[r2SCAN+rVV10 shifted to the HSE06 gap] C15H10F2N2O5 in Pc: refractive index n for 589 nm light polarised at 44° to the c axis = 1.51, n(589 nm) at 38° from the a axis = 2.02, b-axis refractive index at 589 nm = 2.07
[HSE06] ytterbium diiodide in P-3m1: computed minimum direct energy gap = 3.12 eV, computed electronic band gap Eg with SOC included = 2.44 eV, computed minimum direct band gap with spin-orbit coupling = 2.50 eV
[r²SCAN] PbReO4I in Pmn21: O 2p electron count per atom (filled states) = 4.7, occupied O 2p band centre relative to the VBM = -3.85 eV, I 5p electron count per atom (filled states) = 5.3, occupied I 5p band centre relative to the VBM = -1.25 eV
[r2SCAN+U] NiTa2O6 in P42/mnm: energy offset ΔE to the next same-spin valence band = 0.07 eV
[r2SCAN+rVV10] GaSF in P3m1: nearest-neighbour Ga–F distance = 1.76 Å, nearest-neighbour Ga–S distance = 2.29 Å
[r²SCAN] YPdGa2 in Cmcm: Y 4d electron count per atom (filled states) = 2.0, EF-referenced center of mass of the occupied Y 4d partial DOS = -2.49 eV, Pd 4d electron count per atom (filled states) = 9.2, EF-referenced center of mass of the occupied Pd 4d partial DOS = -3.51 eV, Ga 4s electron count per atom (filled states) = 1.1, EF-referenced center of mass of the occupied Ga 4s partial DOS = -6.69 eV
[r²SCAN] Sc5Pd4Ag in P4/mmm: computed band gap = 0.00 eV
[r²SCAN] Ti3Fe2Ga in P4/mmm: unscreened Drude plasma energy = 3.07 eV, minimum unscreened plasma energy over polarizations = 1.37 eV, first (lowest) plasmon energy = 15.57 eV, absorptance averaged over the solar spectrum in the opaque limit = 44 %, visible light transmittance of a 10 nm film = 21 %, hyperbolic bandwidth = 0.00 eV